Simulation summary

compound & space group & system & method & remark & result \\
\hline
Co(CH$_{2}$CHCH$_{2}$)(CO)$_{3}$* ⟶ Co(CH$_{2}$CHCH$_{2}$)(CO)$_{2}$* + CO* on Co/Si-terminated CoSi(100) with a N(CH$_{3}$)$_{2}$ areal density of 2.6 per nm² & - & cell cross-section 1.56 nm^2 & rev-vdW-DF2 & this method missed its lab check on clean surfaces' barriers; an adsorbed state may be short-lived & E$_{TS}$ − E$_{IS}$, with the adsorbed reactant as initial state 0.15 eV \\
wurtzite BeO alloyed with Mg at 25% of the cation sites & - & σ = 0, Be$_{36}$Mg$_{12}$O$_{48}$ SQS (one configuration), lowest path found for P reversal of 48 f.u., no constraint on the path & DFT-LDA & not checked against measurements & polarisation switching barrier 45.4 meV per formula unit \\
aluminum nitride (AlN) & - & Ti$_{Al}$–Ge$_{Al}$ complex, charge -1, spin 1/2, about Cs symmetry, nucleus: N with 3 Al at 1.86 to 1.88 Å and 1 Ti at 2.06 Å, 2.06 Å from the atom with the most spin, mean of 2 alike & HSE06 hybrid DFT & - & ¹⁴N principal hyperfine coupling constant (smallest in magnitude) 0.54 MHz; intermediate-magnitude principal value of the ¹⁴N hyperfine tensor -2.46 MHz; A(¹⁴N) principal value (largest in magnitude) -2.88 MHz; core-polarization contribution to the ¹⁴N isotropic hyperfine coupling constant -0.37 MHz \\
ordered Hf$_{0.5}$Zr$_{0.5}$O$_{2}$ & Pc & point defect N$_{O}$, O site, 2 Hf + 2 Zr neighbours at a mean 2.19 Å, net moment 0 μB at charge +7 and 1 μB at charge +6, metastable form at charge +6 & HISS & it has rearranged away from the named sites; one charge is never the lowest (negative U); an unsure charge correction; a lower structure may be missing; such values missed their lab check & Franck–Condon relaxation energy in charge state +7 after a vertical transition from charge state +6 1.27 eV; dimensionless Huang–Rhys coupling constant S for the defect relaxing in charge state +7 from its charge +6 geometry 31; effective vibrational energy ħΩ of the charge +7 state along the +7/+6 configuration coordinate 36 meV; Franck–Condon relaxation energy in charge state +6 after a vertical transition from charge state +7 1.12 eV; dimensionless Huang–Rhys coupling constant S for the defect relaxing in charge state +6 from its charge +7 geometry 27; effective vibrational energy ħΩ of the charge +6 state along the +7/+6 configuration coordinate 35 meV \\
HF$_{2}$⁻-mediated Si–O bond scission in the SiO$_{2}$ model cluster Si(OH)$_{3}$-OSi(OH)$_{2}$F in water & - & plus 3 explicit H2O, etchant conc. 1 M, proceeding associatively on a path other than the lowest found & r2SCAN-D4/SMD//B3LYP-D4 & this method missed its lab check & effective activation Gibbs energy at 25 °C (maximum rise above the lowest preceding minimum, reactants included) 57.2 kJ mol⁻¹ \\
gallium(III) nitride (GaN) & - & Be$_{i}$–Fe$_{Ga}$ complex, charge +1, spin 2, about Cs symmetry, nucleus: Ga with 4 N at 1.92 to 1.96 Å, 3.23 Å from the atom with the most spin & PBEsol on HSE06 geometries & - & e²qQ/h for ⁶⁹Ga 4.65 MHz; spin density integrated over the atom's Voronoi cell 0.013 electrons \\
Al(C2H5)2(CH3O) adsorbed on Al-terminated D023-ZrAl3(110) & - & - & rev-vdW-DF2 & some starts fell apart, so it may be short-lived & ΔZPE_ads 0.01 eV; Bader charge on the adsorbate (net) -1.07 e; work function change upon adsorption at one adsorbate per 1.47 nm² -0.36 eV; highest-frequency harmonic mode of the adsorbate 3027 1/cm \\
gaseous triplet RuH(tmm)(SH)(CO)2 & - & tmm: trimethylenemethane & ωB97X-D3(BJ) & a species has a lower, rearranged form; a species is a high-lying triplet, not what would really form & μ$_{tot}$ 3.39 D \\
h-boron nitride & - & O$_{N}$–O$_{N}$ complex, at the measured lattice, charge +1, spin 1/2, about Cs symmetry, nucleus: O with 3 B at 1.45 to 1.56 Å, part of the defect, 1.56 Å from the atom with the most spin, mean of 2 alike & PBEsol on HSE06 geometries & - & isotropic part of the ¹⁷O hyperfine tensor -66.9 MHz; uniaxial hyperfine constant b of the oxygen-17 nucleus (A∥ = a + 2b) -5.78 MHz; ¹⁷O quadrupolar coupling constant C$_{Q}$ 5.34 MHz; spin density integrated over the atom's Voronoi cell 0.050 electrons \\
silicon (100)-(2×1) with a single chlorine on each dimer atom & - & etch step (*Si)2CCl2 + Cl(g) → (*Si)CCl3 + *Si• (Cl• breaking the C-Si back bond, from the C side; once the site has reacted with 1 Cl2; C in place of the reacting Si atom), 1.18 nm^2 surface supercell & rev-vdW-DF2//r2SCAN+rVV10 & not checked against measurements; includes the strain of a crowded layer; other bonds change too; without the halogen atom's spin-orbit coupling & reaction energy relative to the separated reactants -2.52 eV \\
O vacancy with added NH near the interface of SiO2 on the polar faces of 4H-SiC & - & depth 0.7 Å from interface 2 into amorphous SiO$_{2}$, 4H-SiC C face (000$\bar{1}$) & r2SCAN meta-GGA & one site in one model; not checked against measurements & binding energy with respect to a gas-phase NH radical, positive when bound, with charge q = +1 before and after 5.95 eV; binding energy with respect to a gas-phase NH radical, positive when bound, with charge q = 0 before and after 4.96 eV; binding energy (positive if bound) relative to a free NH radical (Fermi level at the VBM of 4H-SiC) 5.02 eV; binding energy (positive if bound) relative to a free NH radical (Fermi level at mid-gap of 4H-SiC) 4.96 eV; binding energy (positive if bound) relative to a free NH radical (Fermi level at the CBM of 4H-SiC) 4.96 eV \\
a single Co adatom on Cu(100) with Ag in a quarter of its top layer & - & - & RPBE & not checked against measurements; the added element's arrangement is assumed & hopping barrier along the easiest diffusion direction 0.596 eV \\
carbon-bridged OSG (SiCOH) with bridging CH$_{2}$:O = 1:3 (model Si$_{32}$C$_{16}$O$_{48}$H$_{32}$) & - & reaction Si-O + H2S → Si-SH + H-O of one molecule with one Si-O bond, scission of one 1.62 Å bond chosen for its low-energy product, with 4 O around the attacked silicon and 2 Si subtending 131° at the leaving oxygen & PBE0-D3(BJ) on r2SCAN+rVV10 geometries & the glass is a bond-switching model & calculated band gap at Γ of the host cell before the molecule is added 7.13 eV; calculated Γ-point electronic gap of the cell in the initial state (molecule in place, not yet reacted) 6.75 eV; calculated E$_{g}$(Γ) at the transition state 5.98 eV; calculated zone-centre energy gap of the cell at the product geometry 6.55 eV \\
amorphous In-Ga oxide (In:Ga = 2:1) & - & O atom (bonded to 4 In at 2.15 to 2.58 Å), defect-free, quenched sample 6 & r2SCAN with semicore states & such values missed their lab check; a learned potential made the glass & ¹⁷O quadrupole coupling constant (C_Q) 3.63 MHz \\
an extra Co atom in amorphous SnO2 & - & charge +3, Fermi level at mid-gap, mean over cells' lowest sites & r2SCAN meta-GGA & not checked against measurements; a learned potential made the glass & heat of solution relative to bulk Co -2.74 eV; E$_{sol}$ (ref. free Co atom) -7.37 eV \\
amorphous InGaZnO4 (cooled at 3 K/ps) & - & Ga atom (bonded to 4 O; 3.65 Å from the defect) at interstitial H (charge -1; as a hydroxyl; nearest metals Ga at 2.3 Å, Zn at 2.4 Å, Zn at 2.5 Å, Zn at 2.6 Å and In at 2.6 Å) & HSE06 on r2SCAN geometries & such values missed their lab check; a learned potential made the glass; it may ionize in a larger cell; metals trap two of the electrons, and in HSE06 such forms are almost never as stable as charge +1 & C_Q(⁷¹Ga) 11.3 MHz \\
(001) surface of aminated monoclinic HfO$_{2}$ with bridge-bonded NH$_{2}$ (3.8 nm⁻²) and bridge-bonded OH (3.8 nm⁻²) & - & recoil ejection of Hf from the surface, kick along the outward normal to the Hf atom, which has 5 Hf-O and 1 Hf-N bonds to the surface and lies 2.15 Å below the highest atom, 1.06 nm² cell at 0 K, one trajectory after a recoil of 12.29 eV, the departing fragment being the kicked atoms with any ligands that hung on them, less any that have broken away & r2SCAN molecular dynamics & may be off, as the trajectory didn't conserve energy well & E$_{kin}$,n of the outgoing fragment at 14.8 fs 9.86 eV; E$_{kin}$,n of the outgoing fragment at 31.3 fs 7.01 eV; E$_{kin}$,n of the outgoing fragment at 50.8 fs 4.95 eV; E$_{kin}$,n of the outgoing fragment at 76.3 fs 2.74 eV; E$_{kin}$,n of the outgoing fragment at 109.3 fs 1.92 eV; E$_{kin}$,n of the outgoing fragment at 154.3 fs 1.12 eV \\
RuO$_{4}$(g) + 4/3 SiH$_{4}$(g) = Ru(s) + 4/3 SiO(g) + 8/3 H$_{2}$O(g) & - & - & ωB97M(2) with measured sublimation enthalpies & the same calculation in ωB97M-V missed its lab check & reaction enthalpy ΔH at T = 298 K -5.67 eV \\
[Ca(C$_{2}$O$_{4}$)(OH)(H$_{2}$O)$_{5}$]⁻ dissolved in water & - & pentagonal bipyramidal, singlet, ligand bound by 1 carboxyl O; ligand, in any protonation state: oxalate & B3LYP-D4/C-PCM with 12 explicit outer waters & - & average Ca–O(carboxyl) bond length 2.469 Å; ⟨r(Ca–O$_{OH}$)⟩ 2.277 Å; average Ca–OH₂ bond length 2.487 Å; H-bond count with outer waters (solute as donor) 7; H-bond count with outer waters (solute as acceptor) 8 \\
α-cristobalite SiO$_{2}$(101) surface with 4.9 single silanol groups per nm² & - & band of the antisymmetric C-H stretch of CH3 bonded to Si (4 modes per cell) at the reacting site after the step O-H* + SiMe3(OMe) → O-SiMe2(OMe)* + CH4, supercell cross-section 1.6 nm² & rev-vdW-DF2 & not checked against measurements; the product may have lower forms & out-of-plane IR intensity per cell 4.7 km/mol \\
a-SiO$_{2}$/a-InGaZnO$_{4}$ stack (model 2) & - & O atom (bonded to 1 C at 1.24 Å and 1 Zn at 1.97 Å with an angle of 144°; bonded to the added C; 4.6 Å into the amorphous InGaZnO4 from the interface) at C on O's site with added F (charge +5; 4.4 Å into the amorphous InGaZnO4 from the interface) in a stack & r2SCAN ΔSCF on HSE06 geometries & atoms' shifts narrowly missed their lab check; one small model of the interface; includes a wider rearrangement of the stack; an unsure alignment; atoms move off their sites & O 1s BE shift vs. the same atom without the defect 2.22 eV \\
bixbyite indium sesquioxide & - & N$_{O}$–Ga$_{In}$ complex, charge 0, spin 1/2, on the In site with 6 O at a mean 2.19 Å, about C1 symmetry, nucleus: O with 4 In at 2.15 to 2.22 Å, 2.88 Å from the atom with the most spin & r2SCAN on HSE06 geometries & - & ¹⁷O quadrupolar coupling constant C$_{Q}$ 1.04 MHz; spin density integrated over the atom's Voronoi cell 0.033 electrons \\
H-transfer step from adsorbed CHOH to the Ir(100) surface, CHOH* → COH* + H* & - & - & optB88-vdW//rev-vdW-DF2 & not checked against measurements & reaction energy with each species adsorbed separately -0.47 eV \\
amorphous In-Ga-Zn-O (In:Ga:Zn = 5:1:6) & - & O atom (bonded to 1 In and 3 Zn; 3.00 Å from the defect) at an O vacancy holding one H (charge +1; as H on metal; the missing O was bonded to 4 Zn; nearest metals Zn at 1.9 Å, Zn at 1.9 Å, Zn at 1.9 Å, Zn at 2.2 Å and Ga at 3.4 Å) & LAK on r2SCAN geometries & such values missed their lab check; a learned potential made the glass & ¹⁷O quadrupole coupling constant (C_Q) 1.66 MHz \\